1. hexagonal B5P6Sc in No. 189: DFT (LDA) density of states within about 0.4 eV of the Fermi level 0.177 states/eV per atom
2. rhombohedral GeS2Sb2Te2 in No. 160: HSE03 (remark: doubtful: the step to a band edge, which was taken from another method's bands, may not hold here) calculated band gap 0.4 eV
3. I6PbSn, nanosheet, +2.4% in-plane biaxial strain: DFT (PBEsol) hole mass (harmonic mean over directions) 1.373 m_e, energy relative to the unstrained cell 2.437 meV/atom, mean in-plane stress, positive in tension 0.249 N/m
4. cubic SrHfO3 in Pm-3m: AM05 volume 14 Å³/atom
5. tetragonal Mg7V in No. 139, (110) biaxial strain, ε = -1.2%: PET-OMat-S (machine-learned potential) (remark: doubtful) energy relative to the unstrained cell 0.574 meV/atom, mean in-plane stress, positive in tension -0.454 GPa
6. AgHgAsS3 in Cc, +1.6% biaxial strain in the (010) plane, other dimensions held: DFT (r2SCAN) mean distance to the nearest neighbour 2.349 Å, shortest distance from S to its first shell of neighbours 2.268 Å, longest distance from S to its first shell of neighbours 2.996 Å
7. cubic Cl6Cs4Zn in No. 229: DFT (PBEsol) volume 40 Å³/atom
8. orthorhombic AlTl in No. 65: DFT (r2SCAN) (remark: doubtful: it includes the strain energy of another functional's geometry) formation energy 0.4 eV/atom
9. Mo2S3Se, sheet: DFT (r2SCAN) calculated band gap 1.8 eV
10. orthorhombic Al5Co2Ni3 in No. 65: EAM (force field) volume 13 Å³/atom
11. tetragonal Hf2O6PbSn in No. 123, at 3 GPa: DFT (PBEsol) change in volume -1.582 %
12. rhombohedral La5O9Y in No. 146: DFT (PBEsol) (remark: doubtful: it includes the strain energy of another functional's geometry) formation energy -3.7 eV/atom